Simulation summary

Within ωB97X-D3(BJ), the transition state of the gas-phase ligand exchange Ir(acac)(CO)2 + TiCl4 → IrCl(CO)2 + Ti(acac)Cl3 (singlet path, step 1 of 2; acac: acetylacetonate) is found to have a distance between the Ti and O atoms that become bonded in the reaction of 2.01 Å and a Mayer bond order (MBO) of the Ti–O bond created during the reaction of 0.43.